Relaxed structures from a DFT study of cleavage through a sheet of Ca on Mo sites in the (100) plane of Mo (Im-3m); 2.52 Ca per nm² or 1 per 4 primitive cells of the plane, neutral cell, cut between atomic planes 1.58 Å apart

They can include metastable forms, forms that only their symmetry keeps from distorting, and reference structures, such as a clean host or a free molecule. Many lattices were held, and may come from another functional. Learned potentials proposed many of the starting structures, and made any amorphous part.

A slab (1 Ca and 39 Mo atoms), relaxed in r2SCAN with the first 8 atoms held:
40
Lattice="6.3028 0 0 0 6.3028 0 0 0 26.7" pbc="T T F"
Mo 1.576 1.576 12.553
Mo 4.727 1.576 12.553
Mo 1.576 4.727 12.553
Mo 4.727 4.727 12.553
Mo 0 0 14.128
Mo 3.152 0 14.128
Mo 0 3.151 14.128
Mo 3.152 3.151 14.128
Mo 1.401 1.4 6.366
Mo 4.901 1.747 6.367
Mo 4.556 4.555 6.372
Mo 1.748 4.901 6.367
Mo 3.16 0.009 7.802
Mo 3.139 3.139 7.804
Mo 0.009 3.16 7.802
Mo 6.292 6.292 7.805
Mo 1.573 1.572 9.406
Mo 4.73 1.577 9.407
Mo 1.577 4.729 9.407
Mo 4.724 4.724 9.409
Mo 3.148 3.147 10.967
Mo 6.301 3.15 10.967
Mo 3.15 6.3 10.967
Mo 6.3 6.3 10.974
Mo 1.582 1.582 15.712
Mo 4.726 1.578 15.709
Mo 1.578 4.726 15.709
Mo 4.726 4.726 15.708
Mo 0 3.153 17.245
Mo 3.154 6.302 17.245
Mo 3.152 3.151 17.309
Mo 6.302 6.302 17.275
Mo 1.571 1.571 18.885
Mo 4.74 1.568 18.882
Mo 1.568 4.74 18.882
Mo 4.739 4.739 18.88
Mo 3.156 0.033 20.196
Mo 0.034 3.155 20.196
Mo 6.253 6.253 20.273
Ca 3.178 3.178 21.265

A periodic cell of the crystal with a sheet of the guest (CaMo39), relaxed in r2SCAN with its height free:
{"group": "P4/mmm", "cell": {"a": 6.303, "c": 15.865}, "sites": [["Ca", "1d", 0.5, 0.5, 0.5], ["Mo", "1b", 0, 0, 0.5], ["Mo", "2e", 0, 0.5, 0.5], ["Mo", "2g", 0, 0, 0.1005], ["Mo", "2g", 0, 0, 0.3007], ["Mo", "2h", 0.5, 0.5, 0.0991], ["Mo", "2h", 0.5, 0.5, 0.2981], ["Mo", "4i", 0, 0.5, 0.0994], ["Mo", "4i", 0, 0.5, 0.2983], ["Mo", "4j", 0.2499, 0.2499, 0], ["Mo", "8r", 0.245, 0.245, 0.3966], ["Mo", "8r", 0.2503, 0.2503, 0.1986]]}
